We ran r²SCAN on AlCuIrMg3Y3 (space group #174) and found that its absorption cross section per unit volume of a small sphere in water from 400 to 700 nm is 20 μm²/μm³ and its absorption cross section per unit volume of a small sphere in water from 700 to 1350 nm is 5.5 μm²/μm³.

When Y6As2P3Se (space group #12) is calculated with r²SCAN, the absorption cross section per unit volume of a small sphere in water from 400 to 700 nm is 10 μm²/μm³ and the absorption cross section per unit volume of a small sphere in water from 700 to 1350 nm is 4.8 μm²/μm³.